## zincblende Si₀.₅Ge₀.₅, +2.25% shear, axes [110] and [001]
PBEsol results
energy relative to the unstrained cell: 2.348 meV/atom
shear stress: 1.574 GPa

## Ba2SrCaTi4O12 [I4/mmm], -2% biaxial strain in the (110) plane
rigid-ion Morse (force field) results
energy relative to the unstrained cell: 7.448 meV/atom
mean in-plane stress, positive in tension: -4.994 GPa

## GeSi5N8 [I-4], -0.75% uniaxial strain along [110]
SevenNet-l3i5 (machine-learned potential) results
energy relative to the unstrained cell: 0.616 meV/atom
uniaxial stress, positive in tension: -2.670 GPa

## Sn₄PbSe₅ [I4/mmm, no. 139], uniaxial strain ε = +2.25% along [100]
PET-OMAD-S (machine-learned potential) results
energy relative to the unstrained cell: 1.511 meV/atom
uniaxial stress, positive in tension: 0.808 GPa

## ordered TiVSi₁.₅Ge₀.₅ [Pm, no. 6], uniaxial strain ε = +2.4% along [100]
MACE-MPA-0 (machine-learned potential) results
energy relative to the unstrained cell: 6.320 meV/atom
uniaxial stress, positive in tension: 5.768 GPa

## L12 Pt₃Ni, biaxial ε∥ = -3.6%, (110) plane
SCAN results
remark: doubtful
energy relative to the unstrained cell: 15.31 meV/atom

## ordered Sc₀.₆In₀.₂Al₀.₂N [R3m, no. 160], biaxial ε∥ = +1.2%, (0001) plane
LDA results
energy relative to the unstrained cell: 4.650 meV/atom
mean in-plane stress, positive in tension: 6.027 GPa

## cubic europium titanium oxide, uniaxial strain ε = +1% along [110]
CHGNet 0.3.0 (machine-learned potential) results
energy relative to the unstrained cell: 0.695 meV/atom
uniaxial stress, positive in tension: 1.808 GPa

## B2 AgMg, biaxial ε∥ = +1.5%, (111) plane
SevenNet-0 (machine-learned potential) results
energy relative to the unstrained cell: 2.564 meV/atom
mean in-plane stress, positive in tension: 1.440 GPa

## SnMg₁₄Sb [Amm2, no. 38], biaxial ε∥ = -2.4%, (001) plane
PET-OMat-S (machine-learned potential) results
energy relative to the unstrained cell: 6.059 meV/atom
mean in-plane stress, positive in tension: -1.821 GPa

## calcite-type indium orthoborate, under biaxial strain of -1.5% in the (0001) plane, other dimensions fixed
PET-MAD-S 1.6 (machine-learned potential) results
energy relative to the unstrained cell: 6.937 meV/atom
mean in-plane stress, positive in tension: -7.339 GPa

## α-quartz SiO2 [P3121], +0.75% biaxial strain in the (0001) plane
non-SCC DFTB (tight binding) results
energy relative to the unstrained cell: 0.325 meV/atom
mean in-plane stress, positive in tension: 0.554 GPa